Computed values

According to r2SCAN with spin–orbit coupling, RbMg4Sb3 (P4/mmm) has a VB spin splitting of 0.00 meV, a valence-band spin-splitting constant of 0.00 eV Å, a magnitude of the conduction-band spin splitting of 0.00 meV and a k-linear conduction-band spin-splitting coefficient of 0.00 eV Å.
According to r²SCAN, K9Y3Si12O32F2 (P-1) has a r2SCAN band gap before spin-orbit correction of 5.42 eV.
According to r²SCAN, monoclinic Ti3NSe3 (P21/m) has a magnetic moment of 0.00 μB/atom.
According to r²SCAN, orthorhombic Ni5CuIn2 (Pbam) has an avg. Bader vol. (Ni) of 12.3 Å^3, an avg. Bader vol. (Cu) of 12.1 Å^3 and an avg. Bader vol. (In) of 14.3 Å^3.
According to r2SCAN+rVV10, Rb2Mg2SeS2 (C2/m) has an energy separation ΔE to the next valence band of 0.74 eV.
At the r²SCAN level, orthorhombic VRh3Pt2 (Cmmm) shows a magnetic moment of 0.00 μB/atom.
According to r²SCAN, monoclinic HfTi2Ni3PdAs4 (Pm) has an elastic stiffness C44 of 74.5 GPa, an elastic stiffness C55 of 58.5 GPa, an elastic stiffness C66 of 70.3 GPa, an elastic stiffness C15 of 2.0 GPa, an elastic stiffness C25 of 3.7 GPa and an elastic stiffness C35 of 4.4 GPa.
At the r2SCAN shifted to the HSE06 gap with spin–orbit coupling level, Tutton salt Tl2Mg(SO4)2·6H2O shows a long-wavelength refractive index of 1.63, a high-frequency dielectric constant of 2.65, a real refractive index (589 nm) of 1.65, a long-wavelength birefringence of 0.012, a Δn at 589 nm of 0.012 and a Vd of 45. In the lab, Tl2Mg(SO4)2·6H2O (P21/c) shows a refractive index of 1.566 (at 589 nm, least principal value) and a size of the birefringence of 0.0244 (monoclinic Tutton's salt, single crystal, at 589 nm).
According to r²SCAN, rhombohedral La3Co2 (R-3c) has a magnitude of e²qQ/h at the Co site of 38.6 MHz and a highest NQR transition frequency for Co of 8.27 MHz.
At the r2SCAN+rVV10 level, cubic Li6PbI8 (Fm-3m) shows an E_hull of 15 meV/atom, an energy of cohesion of 2.85 eV per atom, a mass density of 4.70 g/cm3 and an E_form (SOC) of -1.194 eV per atom.
At the r2SCAN+rVV10 level, Tl3ErTm2Te6 (C2/m) shows a formation energy per atom of -1.21 eV per atom.
According to r²SCAN, tetragonal TlCuMnSe2 (I-4m2) has a mean atomic volume of 22.9 Å3/atom.